Simulation summary

## clean Si0.75Ge0.25(001)-2×1, band of the Si-H stretch of SiH bonded to Ge and two Si (one mode per cell) at the reacting site after the step Si2H6(g) → Si2H5* + H* (at the two atoms of one dimer (bare Si and bare Si)), 2.4 nm² cell
r2SCAN+rVV10 results
remark: the product may have lower forms
harmonic normal-mode frequency: 2151 cm⁻¹
Morse-estimated fundamental ν_01: 2071 cm⁻¹
harmonic frequency with H replaced by D: 1547 cm⁻¹